Simulation summary

We ran r2SCAN+D3(BJ) on In4SeS3 (Cm) and found that its electron effective mass is 0.16 electron masses.

We ran LDA on strontium tin bromide (SrSnBr6) (Fm-3m) and found that its electron effective mass is 0.29 electron masses.

When Ga3BP3Sb (Amm2) is calculated with GGA-PBEsol (remark: doubtful), the electron effective mass is 0.26 electron masses.

We ran GGA-PBEsol on BiSbO4 (Cmc21) and found that its electron effective mass is 1.33 electron masses.

When lutetium vanadium selenide (LuVSe4) (I41/a) is calculated with r²SCAN (remark: doubtful: the gap is so narrow that the bands may be inverted), the electron effective mass is 1.13 electron masses.

When HgZnSi2O6 (R3) is calculated with HSE12+SOC, the electron effective mass is 0.36 electron masses.

We ran HSE on HgMg3S2SeTe (Cm) and found that its electron effective mass is 0.19 electron masses.

We ran r²SCAN on potassium magnesium arsenide (KMg4As3) (P4/mmm) and found that its electron effective mass is 0.40 electron masses.

When Lu3InGaN5 (Imm2) is calculated with GGA-PBEsol, the electron effective mass is 0.56 electron masses.

We ran MVS on Sr2NF (R-3m) (remark: doubtful) and found that its electron effective mass is 0.40 electron masses.

We ran GGA-PBEsol on TiSi2C3 (P3m1) (remark: doubtful) and found that its electron effective mass is 0.82 electron masses.

We ran r2SCAN-L on Al3In2P4As (R3m) and found that its electron effective mass is 0.38 electron masses.

We ran MN15-L on ZnAg2SiO4 (I-42m) and found that its electron effective mass is 0.32 electron masses.

When rubidium sodium silver oxide (RbNa2AgO2) (Pnnm) is calculated with GGA-PBEsol, the electron effective mass is 0.81 electron masses.

We ran r²SCAN on Cs2FrI2Br (Cm) and found that its electron effective mass is 0.36 electron masses.

We ran MS-B86bl on Rb4SSe (P4/mmm) and found that its electron effective mass is 0.37 electron masses.